According to DFT-r2SCAN, a Pt atom occupying a Li lattice site (Pt_Li) in trirutile Li2GeF6 (1 in every 8 substituted) has a calculated largest eigenvalue gap in the neighborhood of the Fermi level of 0.819 eV and a calculated E_LUMO − E_HOMO of 0.819 eV.
At the DFT-r2SCAN level, the (001) face of D011 NiAl3 (4.8 Å slab) (remark: doubtful) shows an electron work function of 4.4 eV.